DFT results

| compound | system | functional | Wiberg index of the developing Al···F bond |
|---|---|---|---|
| the second transition state in the aqueous cleavage of the Al-N bond of Al(OH)2(H2O)-NHAl(OH)2(H2O) (a cluster model of AlN) by HF2⁻ | 3 further explicit waters, etchant at 1 mol/L, a path on which the metal first binds the new group; at this point: Al-F forms | ωB97M-V/SMD//B3LYP-D4 | 0.12 |